LDA on PBEsol geometries run on Co2Si in Pnma, randomly placed Si atoms on Co sites, 12.0 per 100 lattice sites, or 18% of the Co sites, begun with parallel moments (remark: any ferromagnetism of this host is weak, and may not be real; a cell changed shape, which a film might not allow) finished: mean absolute local magnetic moment = 0.00 μ_B, largest absolute magnetic moment on any atom = 0.06 μ_B